DFT results

Formula  Space group  Method  Excess of the least direct gap over the band gap by DD-r2SCANH [eV]
dolomite calcium magnesium carbonate  -  DD-r2SCANH  0.53
NaPbSnSbO6  R3  DD-r2SCANH with spin-orbit coupling  1.04
wurtzite gallium arsenide  #186  DD-r2SCANH with spin-orbit coupling  0.00
Tl2Ba2Mg11Sb2F34  P-1  DD-r2SCANH with spin-orbit coupling  0.05